r²SCAN+rVV10 run on InAuTe2 (space group I-42m), at 300 K finished: lattice contribution to the thermal conductivity parallel to a = 2.3 W m-1 K-1, b-direction phonon thermal conductivity kph = 2.3 W m-1 K-1, κL along c = 0.72 W m-1 K-1
DFT (r2SCAN) run on vanadium(III) nitride (space group I4_1md), at 600 K finished: lattice contribution to the thermal conductivity parallel to a = 60 W m-1 K-1, b-direction phonon thermal conductivity kph = 60 W m-1 K-1, κL along c = 43 W m-1 K-1